Calculated properties

cobalt aluminum bromide (CoAl2Br8) [C2/m] by r²SCAN+U+rVV10 -> mean Bader charge (Co) 1.14 e, mean Bader charge (Al) 2.36 e, mean Bader charge (Br) -0.73 e
La4CN [P2/m] by r²SCAN+rVV10 -> mean Bader charge (La) 0.94 e, mean Bader charge (C) -1.97 e, mean Bader charge (N) -1.81 e
C24H32CuN8O4S2 [P-1] by r²SCAN+rVV10 -> mean Bader charge (N) -1.34 e, mean Bader charge (H) 0.09 e, mean Bader charge (Cu) 1.24 e, mean Bader charge (C) 0.47 e, mean Bader charge (O) -1.25 e, mean Bader charge (S) 0.15 e
La-Mg-Ag-Au compound LaMg2AgAu4 [R-3m] by r2SCAN -> mean Bader charge (La) 1.70 e, mean Bader charge (Mg) 1.59 e, mean Bader charge (Ag) -0.02 e, mean Bader charge (Au) -1.22 e